Computed values

1. Hf2GeAs3 (P-4m2), neutral As vacancy (V_As) (8-fold site), 24-site supercell: DFT-r2SCAN average nearest-neighbor outward relaxation at the defect site -0.083 Å, maximum displacement of a host atom from its unrelaxed position 0.216 Å
2. Fe5Co6Ge (Immm), neutral Co vacancy (next to 7 Fe and 1 Ge), 24-atom cell: DFT-r2SCAN average nearest-neighbor outward relaxation at the defect site -0.071 Å, maximum displacement of a host atom from its unrelaxed position 0.104 Å
3. HfCo3Al2 (P-3m1), neutral Co vacancy (V_Co) (next to 4 Al and 4 Hf), 36-site supercell: DFT-r2SCAN (remark: doubtful) average nearest-neighbor outward relaxation at the defect site -0.053 Å, maximum displacement of a host atom from its unrelaxed position 0.171 Å
4. Sr3Ga3Ge2TaO14 (P321), neutral O vacancy (V_O) (next to 1 Ga and 1 Ge), 46-site supercell: DFT-r2SCAN average nearest-neighbor outward relaxation at the defect site -0.298 Å, maximum displacement of a host atom from its unrelaxed position 0.351 Å
5. Ti2Mo6CN3 (C2), neutral Mo vacancy (V_Mo) (next to 3 N), 36-site supercell: DFT-r2SCAN average nearest-neighbor outward relaxation at the defect site 0.003 Å, maximum displacement of a host atom from its unrelaxed position 0.117 Å
6. MnFeSi (P3m1), neutral antisite Si on the Fe sublattice (Si_Fe) (next to 2 Mn and 6 Si), 36-site supercell: DFT-r2SCAN (remark: not the ground state; doubtful) average nearest-neighbor outward relaxation at the defect site 0.083 Å, maximum displacement of a host atom from its unrelaxed position 0.129 Å
7. La4SnPTe2 (P2/m), neutral antisite Te on the Sn sublattice (Te_Sn), 32-site supercell: DFT-r2SCAN average nearest-neighbor outward relaxation at the defect site 0.054 Å, maximum displacement of a host atom from its unrelaxed position 0.070 Å
8. TiIrP (Pnma), neutral Ti-on-Ir antisite, 24-atom cell: DFT-r2SCAN average nearest-neighbor outward relaxation at the defect site -0.011 Å, maximum displacement of a host atom from its unrelaxed position 0.103 Å
9. CsCuCdSe2 (C2/m), neutral Cu vacancy (V_Cu), 30-site supercell: DFT-r2SCAN average nearest-neighbor outward relaxation at the defect site -0.027 Å, maximum displacement of a host atom from its unrelaxed position 0.404 Å
10. Au7GaSn2Sb2 (I4/mmm), neutral antisite Sn on the Au sublattice (Sn_Au) (6-fold site), 24-site supercell: DFT-r2SCAN average nearest-neighbor outward relaxation at the defect site 0.121 Å, maximum displacement of a host atom from its unrelaxed position 0.785 Å
11. Pb7S5Se2 (I4/mmm), neutral S vacancy (V_S) (site 1 of 3), 28-site supercell: DFT-PBEsol average nearest-neighbor outward relaxation at the defect site -0.106 Å, maximum displacement of a host atom from its unrelaxed position 0.598 Å
12. Sc8InS4 (I4/m), neutral S vacancy (V_S), 26-site supercell: DFT-r2SCAN average nearest-neighbor outward relaxation at the defect site -0.060 Å, maximum displacement of a host atom from its unrelaxed position 0.115 Å
13. Ga6PAs5 (P31m), neutral As vacancy (V_As) (site 1 of 2), 36-site supercell: DFT-r2SCAN average nearest-neighbor outward relaxation at the defect site -0.167 Å, maximum displacement of a host atom from its unrelaxed position 0.400 Å
14. KLuO2 (R-3m), neutral O vacancy (V_O), 28-site supercell: DFT-r2SCAN average nearest-neighbor outward relaxation at the defect site 0.047 Å, maximum displacement of a host atom from its unrelaxed position 0.075 Å
15. InAlPSb (Cm), neutral Al vacancy (site 3 of 4), 32-atom cell: DFT-r2SCAN average nearest-neighbor outward relaxation at the defect site -0.494 Å, maximum displacement of a host atom from its unrelaxed position 2.211 Å
16. Mg5LaY2 (I4/mmm), neutral antisite La on the Y sublattice (La_Y), 40-site supercell: DFT-r2SCAN average nearest-neighbor outward relaxation at the defect site 0.035 Å, maximum displacement of a host atom from its unrelaxed position 0.073 Å
17. Zr3Ni4Si2 (P31m), neutral antisite Ni on the Zr sublattice (Ni_Zr), 27-site supercell: DFT-r2SCAN average nearest-neighbor outward relaxation at the defect site -0.053 Å, maximum displacement of a host atom from its unrelaxed position 0.363 Å
18. B3P2As (P3m1), neutral B vacancy (V_B) (next to 1 As and 3 P), 24-site supercell: DFT-PBEsol average nearest-neighbor outward relaxation at the defect site 0.032 Å, maximum displacement of a host atom from its unrelaxed position 0.081 Å
19. Sc5Au4In (P4/mmm), neutral antisite Sc on the Au sublattice (Sc_Au) (site 1 of 2), 40-site supercell: DFT-r2SCAN average nearest-neighbor outward relaxation at the defect site 0.125 Å, maximum displacement of a host atom from its unrelaxed position 0.445 Å
20. RuRh2Pt (I-4m2), neutral antisite Pt on the Ru sublattice (Pt_Ru), 32-site supercell: DFT-r2SCAN average nearest-neighbor outward relaxation at the defect site 0.030 Å, maximum displacement of a host atom from its unrelaxed position 0.033 Å
21. AcOCl (P4/nmm), neutral Cl vacancy, 24-atom cell: DFT-r2SCAN average nearest-neighbor outward relaxation at the defect site -0.013 Å, maximum displacement of a host atom from its unrelaxed position 0.038 Å
22. Ga2AlBAs4 (P-42m), neutral As vacancy (V_As), 64-site supercell: DFT-r2SCAN average nearest-neighbor outward relaxation at the defect site 0.602 Å, maximum displacement of a host atom from its unrelaxed position 0.669 Å
23. SrB2MnO6 (R-3), neutral antisite B on the Mn sublattice (B_Mn), 40-site supercell: DFT-r2SCAN average nearest-neighbor outward relaxation at the defect site 0.095 Å, maximum displacement of a host atom from its unrelaxed position 0.403 Å
24. Zr3SeTe5 (P3m1), neutral Zr vacancy (V_Zr) (site 3 of 3), 36-site supercell: rVV10 average nearest-neighbor outward relaxation at the defect site -0.054 Å, maximum displacement of a host atom from its unrelaxed position 0.095 Å